DFT results

Within SCAN, PdCo₂FeN (space group P4/mmm) (+3.38% [110]/[001] shear strain) is found to have a net spin moment of 1.3 μ_B/atom.